Mn + Rh system (two neutral atoms in free space), putative electronic ground state by scalar-relativistic r2SCAN -> energy of the next electron configuration found above the lowest at 0.7 Å separation 0.81 eV, energy of the next electron configuration found above the lowest at 0.8 Å separation 0.83 eV, energy of the next electron configuration found above the lowest at 0.9 Å separation 0.51 eV, energy of the next electron configuration found above the lowest at 1 Å separation 0.04 eV, energy of the next electron configuration found above the lowest at 1.1 Å separation 0.01 eV, energy of the next electron configuration found above the lowest at 1.2 Å separation 0.24 eV
amorphous TiO₂ with 4.1 OH per 100 Å² of surface, tetrakis(dimethylamido)hafnium adsorbed on a full inhibitor layer of acetic acid (bound by AcOH + OH* → C2H3O2* + H2O; 4.1 per nm²), surface cell area 1.46 nm² by r2SCAN+rVV10 (remark: one patch of a glass that a learned potential made) -> closest Hf···O contact, Hf of the molecule to O of an inhibitor 2.55 angstrom, z(Hf, precursor) − z(top heavy atom, undisturbed layer) 0.1 angstrom, q_Bader of the adsorbed molecule 0.07 e
InGaZnO₄ (amorphous, low density, 4.75 g/cm³), 24 In atoms, defect-free, melt-quenched sample 4 by r2SCAN meta-GGA (remark: not checked against measurements; a learned potential made the glass) -> standard deviation of per-atom In 1s binding-energy shifts in the initial-state approximation 0.35 eV, most negative deviation of the initial-state indium 1s binding energy from its mean -0.71 eV, maximum initial-state In 1s binding-energy shift relative to the mean over these atoms 0.71 eV
interstitial-type H defect near the boundary of non-crystalline Al₂O₃ on non-crystalline InGa₃Zn₂O₈, host a-Al₂O₃, depth from interface 2: 5.7 Å, bonded neighbors: 1 O at q = +1, 2 Al at q = -1, Fermi level: VBM of a-InGa₃Zn₂O₈, reservoir: H₂ molecules by r2SCAN meta-GGA (remark: one site in one model; its depth differs with its charge; not checked against measurements) -> formation energy, charge state -1 3.72 eV
CaF₂ (space group No. 225), mode I cleavage on (311), C1 fluorite lattice, split along a corrugated surface, halves meshing to a depth of 0.82 Å, each face ending in F atoms by HSE06 on r2SCAN geometries (remark: not checked against measurements) -> relaxed cleavage energy (sum over both faces, 1×1 cell) 1.377 J/m^2
Al₂O₃ glass, one Ne atom by transition-state theory on r2SCAN+rVV10 (remark: not checked against measurements; a learned potential made the glass; uncertain by an order of magnitude or more; a real film may be far more permeable) -> lg P at 25 °C (permeability P in mol/(m·s·Pa), dilute permeant, median over 5 cells) -62.2, lg P at 200 °C (permeability P in mol/(m·s·Pa), dilute permeant, median over 5 cells) -44.4, lg P at 400 °C (permeability P in mol/(m·s·Pa), dilute permeant, median over 5 cells) -35.3
TS1 (SiH(SiH₃)₂-GeH₃ + HF, Si–Ge cleavage, SiGe cluster model, aq.), 3 further explicit waters, etchant at 1 mol/L, associative path; at this point: Si-F forms and 2 H transfers by ωB97M-V/SMD//B3LYP-D4 -> Wiberg bond index of the Si–Ge bond to the leaving group 0.74, IAO net charge q(Si) of the central atom 0.39 e, net atomic charge of the leaving Ge from IAO population analysis -0.01 e, Wiberg bond order (WBO) of the forming silicon–fluorine bond 0.27
substitutional W on the Ta site in amorphous Ta₄N, averaged over sites by RPBE on r2SCAN geometries (remark: not checked against measurements; a learned potential made the glass; some hops differ from the host atom's; sites were chosen for an easy hop of the host's atom) -> E_b(solute–V_Ta), neighbouring pair, positive for attraction -0.17 eV, ΔQ relative to Ta self-diffusion (ΔE_m − E_b, vacancy mechanism, E_b > 0 for attraction) 0.63 eV
amorphous Si2N2O, one He atom by r2SCAN on r2SCAN+rVV10 geometries (remark: not checked against measurements; a learned potential made the glass) -> E_sol (most stable site, vs. free gas, < 0 if bound, median of 5 cells) 0.06 eV
amorphous HfO2 with 6.7 OH per nm², methoxo(methyl)bis(methylcyclopentadienyl)hafnium adsorbed on a full inhibitor layer of butanethiol (bound by BuSH + OH* → C4H9S* + H2O; 3.3 per nm²), 1.19 nm² cell, gas at 10 Pa by transition-state theory on rev-vdW-DF2//r2SCAN+rVV10 (remark: not checked against measurements; one patch of a glass that a learned potential made; with estimated vibrations) -> log10 θ_mol,eq (fractional, non-reactive) at 250 °C -6.9
zircon-type HfSiO₄, point defect B_Hf by r2SCAN meta-GGA -> net atomic charge of B from Bader analysis, defect charge state +3 2.45 e, net atomic charge of B from Bader analysis, defect charge state +2 2.45 e, net atomic charge of B from Bader analysis, defect charge state -1 2.45 e
intermediate in the gas-phase formation of TaClF₄ and Al(CH₃)₂F from TaF₅ and Al(CH₃)₂Cl via ligand exchange, 2S+1 = 1, both reactant-side and product-side bonds present by PW6B95-D3(BJ)//ωB97X-D3(BJ) (remark: not checked against measurements) -> ΔH_298 with respect to the isolated reactants -128.1 kJ/mol